First-principles data

| Crystal | Space group | System | Method | V/N [Å3/atom] |
|---|---|---|---|---|
| Pd2PtZn2O8 | C2/m | - | MACE-MPA-0 (machine-learned potential) | 11.9 |
| Ca2N2Br | C2/c | -0.5% biaxial strain in the (010) plane | r2SCAN | 18.0 |
| K2TaNbO6 | Cm | - | PBEsol | 12.7 |
| BFe6Ge2 | No. 189 | - | r2SCAN | 11.4 |
| Pd5SeY | No. 123 | - | PBEsol | 16.8 |
| Cu7Ni5 | No. 156 | - | PBEsol | 10.9 |
| HfCo6Ge6 | P6/mmm | - | PBEsol | 12.7 |
| AlC2TeTi4 | No. 187 | - | PBEsol | 14.2 |